Simulation summary

Crystal & Functional & Remark & Reaction energy with each species adsorbed separately [eV] \\
\hline
the reaction NH2* + O* → NH* + OH* on Ni(111) & RPBE//rev-vdW-DF2 & not checked against measurements & -0.05 \\